Computed values

Sn2Au4AgBa (R-3m) by DFT-r2SCAN → mean atoms-in-molecules (AIM) charge on Ba 1.37 e, mean atoms-in-molecules (AIM) charge on Ag 0.22 e, mean atoms-in-molecules (AIM) charge on Au -0.68 e, mean atoms-in-molecules (AIM) charge on Sn 0.57 e
ScCu2Ga2 (P4/nmm) by DFT-r2SCAN → mean atoms-in-molecules (AIM) charge on Sc 1.61 e, mean atoms-in-molecules (AIM) charge on Cu -0.58 e, mean atoms-in-molecules (AIM) charge on Ga -0.23 e
CH6N2OS (P21/c) by r2SCAN+rVV10 → mean atoms-in-molecules (AIM) charge on C 1.00 e, mean atoms-in-molecules (AIM) charge on H 0.52 e, mean atoms-in-molecules (AIM) charge on O -1.24 e, mean atoms-in-molecules (AIM) charge on N -1.32 e, mean atoms-in-molecules (AIM) charge on S -0.24 e
PtFe2CrN (P4/mmm) by DFT-r2SCAN → mean atoms-in-molecules (AIM) charge on Cr 1.15 e, mean atoms-in-molecules (AIM) charge on Fe 0.88 e, mean atoms-in-molecules (AIM) charge on Pt -1.34 e, mean atoms-in-molecules (AIM) charge on N -1.58 e